{"formula": "monoclinic Ti23S25", "sg": "#6", "xc": "r2SCAN", "atomic volume [A^3/atom]": 15.3}
{"formula": "tetragonal AlGa2As3", "sg": "#119", "xc": "r2SCAN+rVV10", "atomic volume [A^3/atom]": 22.6}
{"formula": "orthorhombic Bi2K6O", "sg": "#38", "xc": "r2SCAN+rVV10", "atomic volume [A^3/atom]": 34.0}
{"formula": "orthorhombic WNb2Ag2O8F2", "sg": "#39", "xc": "r2SCAN+rVV10", "atomic volume [A^3/atom]": 12.2}
{"formula": "rhombohedral ScNaS2", "sg": "#166", "xc": "r2SCAN", "atomic volume [A^3/atom]": 20.1}
{"formula": "trigonal HfIn2Y6N9", "sg": "#162", "xc": "r2SCAN", "atomic volume [A^3/atom]": 13.8}
{"formula": "Si29S", "sg": "I-4", "xc": "r2SCAN", "atomic volume [A^3/atom]": 20.1}
{"formula": "high-temperature GeSe2", "xc": "r2SCAN+D4", "atomic volume [A^3/atom]": 29.9}
{"formula": "trigonal ReCu2Cl6", "sg": "#147", "xc": "r2SCAN", "atomic volume [A^3/atom]": 22.9}
{"formula": "rhombohedral VMgO2", "sg": "#166", "xc": "HSE06", "atomic volume [A^3/atom]": 9.6}
{"formula": "orthorhombic Ni2Co", "sg": "#71", "xc": "r2SCAN", "atomic volume [A^3/atom]": 10.6}
{"formula": "LiNbO3-type ZnGeO3", "xc": "HSE06", "atomic volume [A^3/atom]": 9.5}